Computed values

CoFe3Nb2 in No. 166
functional: DFT (PBEsol)
D(E) averaged from about 0.2 eV below to about 0.2 eV above EF: 1.276 states/eV per atom
spin polarization near the Fermi level: 2.52 %
maximum local spin moment: 1.172 Bohr magnetons

FeTe in No. 225
functional: TASK
remark: not the ground state
D(E) averaged from about 0.2 eV below to about 0.2 eV above EF: 1.686 states/eV per atom
mean Fermi velocity ⟨vF⟩: 2.233 10⁵ m/s
spin polarization near the Fermi level: -78.46 %
maximum local spin moment: 3.390 Bohr magnetons
measured: FeTe (P4/nmm): ordered moment 2 μB (for Fe, approximate, slightly off-stoichiometric)

Cr3Si-type PtV3
functional: vdW-DF-cx
D(E) averaged from about 0.2 eV below to about 0.2 eV above EF: 1.462 states/eV per atom

Y2WMoSi2C in Cm
functional: SCAN
D(E) averaged from about 0.2 eV below to about 0.2 eV above EF: 0.240 states/eV per atom